{"compound": "cadmium telluride (CdTe)", "system": "Ti_i center", "method": "r2SCAN+rVV10 with HSE06 band edges", "remark": "a lower state may be missing; a further charge may be stable", "lower limit of the stable charge states [e]": 0.00}